{"formula": "ScInN2", "sg": "No. 129", "xc": "PET-OMAD-S (machine-learned potential)", "atomic volume [Å^3/atom]": 11.9}